Computed values

Formula, Symmetry, Case, Functional, Remark, Result
wurtzite GaN alloyed with Yb at 16.7% of the cation sites, -, "fully relaxed Ga₄₀Yb₈N₄₈ supercell, one special quasi-random structure", r2SCAN, the same calculation in r2SCAN+rVV10 missed its lab check, high-frequency relative permittivity ε_∞ perpendicular to c 5.63; ε∞ (E ∥ c) 5.77
CH₃OH dissociation into CH₃ and OH on the Ni-terminated (100) surface of δ-Ni₂Si (lattice axes b < a < c), -, -, harmonic transition-state theory on r2SCAN+rVV10//rev-vdW-DF2, the same calculation in rev-vdW-DF2 missed its lab check on barriers, "log10 of the rate constant of the forward reaction in s⁻¹ at 200 °C -1.2; log10 of the rate constant of the forward reaction in s⁻¹ at 300 °C 1.1; log10 of the rate constant of the forward reaction in s⁻¹ at 400 °C 2.7; log10(k_rev/s⁻¹) at 300 °C, per site at unit coverages -6.4; log10 γ at 300 °C, γ = reaction probability per gas-surface collision -6.7"
the gas-phase dissociative electron attachment e⁻ + RhO(OH)2 → Rh(OH)2 + O⁻, -, -, CCSD(T)//ωB97X-D3(BJ), not checked against measurements; some of this molecule's thresholds have a large triples correction, thermodynamic threshold energy at 0 K 2.67 eV
dissociation of adsorbed cyclo[C(CH₂CH₃)(SiCl₂)CHCHCHCH] into adsorbed EtCp and SiCl₂ on the Ru/Si-terminated (110) surface of CsCl-type RuSi, -, -, RPBE//rev-vdW-DF2, not checked against measurements, ΔE_rxn (species adsorbed separately) -0.13 eV
wurtzite Al₀.₇₅Sc₀.₂₅N co-doped with Zn (4.17% of cation sites) and Zr (4.17% of cation sites), -, "fully relaxed Al₃₂Sc₁₂Zr₂Zn₂N₄₈ supercell, one special quasi-random structure", HSE06, the same calculation in r2SCAN+rVV10 missed its lab check, high-frequency relative permittivity ε_∞ perpendicular to c 4.79; ε∞ (E ∥ c) 5.01
HfO₂/SiO₂/Si₀.₅Ge₀.₅(001) (channel strained to Si), -, mean line of the regular Si atoms inside the Si0.5Ge0.5 in a stack, PBEsol ΔSCF on HSE06 geometries, one small model of the interface; the alloy is an ordered stand-in, "E_VBM(Si₀.₅Ge₀.₅) − E_CL(Si 2p), calibrated to one measured line 100.09 eV"
"Ge(100)-(2×1) with every dimer capped by one OH and one H, the OH groups aligned on one side of the row", -, "surface O atom (bonded to Ge, and to Hf of the adsorbate; level with the adsorbate-free surface's top heavy atom) beside the adsorbed product of the step O-H* + Hf(NMe2)4 → O-Hf(NMe2)3* + HNMe2, 0.78 nm⁻² coverage", r2SCAN on r2SCAN+rVV10 geometries, the product may have lower forms, ground-state Bader charge of O -1.27 e; Bader charge of O with the core hole (hole charge included) -0.76 e
gas-phase dissociation HfCpCl3 → HfCl3 + Cp, -, -, ωB97M-V//ωB97X-D3(BJ), not checked against measurements, D_0 4.55 eV
"CH₃NH(ads) on Si-terminated TiSi₂(111), C54 phase", -, -, optB88-vdW//rev-vdW-DF2, the same calculation in rev-vdW-DF2 missed its lab check, "ΔE_f (vs. CH₄(g), NH₃(g), H₂(g)) 0.05 eV"
N₂ on N/Rh(111) at an N precoverage of 6.0 atoms/nm², -, periodic surface cell of 1.01 square nanometres, rev-vdW-DF2, this method missed its lab check on clean surfaces; the layer has a lower arrangement that the search missed, "energy of adsorption (negative = exothermic) -0.58 eV; change in adsorbate binding energy from the clean surface (positive = weakened, negative = strengthened) 0.05 eV"
beta-silicon nitride, -, "Re_{Si} center, overall spin moment 0 μB when the defect charge is -1, 1 μB when it is -2, metastable arrangement when it is -1", HSE06, "one charge is never the lowest (negative U); such barriers missed their lab check, and real ones can be far lower", "nonradiative electron capture barrier in the Marcus approximation, charge state -1 before capture 1.55 eV; ΔE_b for h⁺ capture (Marcus), initial charge state -2 0.92 eV"
gaseous BMe2(SiCl3)⁻, -, "doublet, anion of: dimethyl(trichlorosilyl)borane", ωB97X-D3(BJ), -, zero-point vibrational energy 2.235 eV
TiN (titanium nitride), "Fm3̄m, no. 225", "Heᵢ center, in equilibrium with helium at 1 bar, assuming no compound precipitates", r2SCAN, not checked against measurements, log10 of the equilibrium concentration of dissolved He in atoms per host atom at 100 °C -75.8; log10 of the equilibrium concentration of dissolved He in atoms per host atom at 400 °C -45.0; log10 of the equilibrium concentration of dissolved He in atoms per host atom at 800 °C -30.7
Al₃Sc (scandium trialuminide), "Pm3̄m, no. 221", "free-standing (110) slab, 0.72 nm thick,, 5 atomic layers, Al-terminated on both sides, ordered F adlayer of 4.2 atoms/nm² on the top surface", PBEsol on rescaled r2SCAN geometries, -, N(E_F) per atom of the conductor 0.488 states/(eV atom)
low-density a-InGaZnO₄ model with ρ = 5.53 g·cm⁻³, -, "O atom (bonded to 2 In and 1 Zn; 3.04 Å from the defect) (the lower in coupling of 2 such) at an O vacancy holding one H (charge +1; as H on metal; the missing O was bonded to 3 In and 1 Zn; nearest metals In at 1.8 Å, In at 2.5 Å, In at 2.8 Å, In at 2.9 Å and Zn at 3.0 Å)", r2SCAN, such values missed their lab check; a learned potential made the glass, ¹⁷O QCC (C_Q) 5.30 MHz; electric-field-gradient (EFG) asymmetry η 0.24
"thermal ALD of MoSi2 on Si-terminated tetragonal MoSi2(112) from Mo(C6H6)2, then Si2H6", -, "doses: 10 Pa for 2 s then 100 Pa for 10 s, with 5 s purges", a mean-field microkinetic model on r2SCAN+rVV10//rev-vdW-DF2 (worse than guessing on published processes), "this model missed its lab check; the model has no sink for the precursor's carbon, so any that stays limits growth; saturation is unsure, as dense layers rebuild the surface; self-limited growth, with solid SiC favoured", "net GPC (Mo, 400 °C) 1.6 atoms/nm²; net GPC (Si, 400 °C) 3.1 atoms/nm²"